According to HISS, a H–Mg defect pair (H_{i}–Mg_{Al}) in α-alumina (μ_tot(q = 0) = 0 μB, μ_tot(q = -1) = 1 μB, q = 0 in a metastable atomic configuration) (remark: one charge is never the lowest (negative U); one vibration describes it poorly; from an extrapolated curve; such values missed their lab check) has a Huang–Rhys factor for lattice relaxation after the charge-state change 0 → -1, evaluated in charge state -1 of 63.
At the HSE06 on r2SCAN geometries level, an O atom (bonded to 3 Ga; 2.83 Å from the defect) at an O vacancy holding two H (charge +2; as one H on metal and a hydroxyl; the missing O was bonded to 3 Ga; nearest metals Ga at 1.7 Å, Ga at 2.1 Å, Ga at 2.9 Å, Ga at 3.3 Å and Ga at 3.4 Å) in amorphous Ga2O3 (remark: such values missed their lab check; a learned potential made the glass) shows a NQCC C_Q for ¹⁷O of 5.98 MHz.
At the rev-vdW-DF2 level, Al(CH3)2Cl adsorbed on the Cl-precovered (6.6 nm⁻²), Al/Co-terminated CoAl(110) surface (A = 0.91 nm²) (remark: this method missed its lab check on clean surfaces; an adsorbed state may be short-lived; it may split as it lands; it binds differently on the clean surface) shows a change in adsorption energy relative to the clean surface (positive = weaker binding) of 1.24 eV.
According to DFT (r2SCAN), a Cl atom occupying an O lattice site (Cl_{O}) in m-zirconia (charge +3, on the O site with 3 Zr at 2.05 to 2.16 Å, atom: O with 1 Cl at 1.80 Å and 3 Zr at 2.21 to 2.39 Å, 1.8 Å from the defect) (remark: metastable, as the same atoms form a lower defect) has a net Bader charge on O in the ground state of -0.98 e and a Δq_Bader(O) relative to the pristine bulk of 0.32 e.
At the RPBE//rev-vdW-DF2 level, the reaction Rh(acac)(cod)* → Rh(acac)* + cod* on Rh(111) precovered with 11.4 Al per nm² (1.57 nm² cell, acac: acetylacetonate, cod: 1,5-cyclooctadiene) (remark: the layer has a lower arrangement that the search missed; the barrier may be far too high, as the path may not begin at the reactant's lowest pose; the saddle has no imaginary mode on a rigid slab; the surface itself rearranges; the search may have missed a lower arrangement of the layer) shows a transition-state energy relative to the gas-phase reactant of -1.06 eV.
At the HSE06 on r2SCAN geometries level, an O atom (bonded to 2 In, 1 Ga and 1 Zn; 3.07 Å from the defect) at an O vacancy holding one H (charge +1; as H on metal; the missing O was bonded to 2 Ga and 1 Zn; nearest metals Ga at 1.8 Å, Zn at 1.9 Å, Ga at 2.8 Å, Ga at 3.2 Å and In at 3.5 Å) in amorphous mixed oxide of indium, gallium and zinc in the atomic proportions 10:1:1 (remark: such values missed their lab check; a learned potential made the glass) shows a NQCC C_Q for ¹⁷O of 4.32 MHz.
According to harmonic transition-state theory on r2SCAN+rVV10//rev-vdW-DF2, H loss from adsorbed N2H4 to give NH2NH* and H* on Ir(211) after preadsorption of 1.6 C5H5 per nm² (A = 1.82 nm²) (remark: the same calculation in rev-vdW-DF2 missed its lab check on clean surfaces' barriers; any barrier to entering the layer is left out) has a log₁₀ of the reaction probability per gas-surface collision at 300 °C, without blocking by the layer of 0.0.
According to PBE0-D3(BJ) on r2SCAN+rVV10 geometries, the reaction Hf-O + H2 → Hf-H + H-O of one molecule with one Hf-O bond in amorphous HfAl2O5 (at one 2.07 Å bond picked for a low product, with the attacked Hf bonded to 7 O, and the leaving O to 2 Al and 1 Hf at angles of 103° and 104° to the bond) (remark: a learned potential made the glass; the attacked bond doesn't fully break; a higher saddle may lie on the way) has a calculated supercell bandgap at the Γ point in the transition state of 5.80 eV.
At the LC-ωPBE-D3(BJ)/SMD//B3LYP-D4 level, the aqueous cleavage of the Si-Si bond of SiF-Si at a corner of a ten-atom cage cut from silicon and capped with H, as on a (111) face (a cluster model of silicon) by water (helped by H3PO4) (3 further explicit waters, etchant at 1 mol/L, an alternative to the lowest path found, associative path) (remark: this method missed its lab check; rough, as a constrained structure stands in for a saddle) shows a Gibbs energy of activation at 25 °C taken as the largest increase from the reactants or any preceding minimum of 126.8 kJ/mol.
According to DFT (r2SCAN), tetragonal Mo5Si3 (pentamolybdenum trisilicide) (I4/mcm, #140) (W5Si3 structure, under uniaxial tensile stress along [001]) (remark: not checked against measurements; in r2SCAN an instability sets in before the peak) has an engineering tensile strain at peak stress of 37.5 %.
At the HSE06 on r2SCAN geometries level, GaN (P63mc) with Hf on 6.25% of the Ga sites (2.7×10²¹ cm⁻³) (periodic array of neutral dopants, at the undoped r2SCAN lattice, no spin-orbit coupling) (remark: this method missed its lab check) shows a calculated Δ(E_C − E_V) on doping for the host-like band edges of -0.154 eV.
According to hybrid DFT (HSE06), a Cu atom occupying an Al lattice site (Cu_{Al}) in cubic ordered In0.25Al0.75As (P-43m, #215) (ordered phase of the alloy) (remark: this method missed its lab check) has a highest stable defect charge state of 0.00 e and a lowest charge state that is stable of -2 e.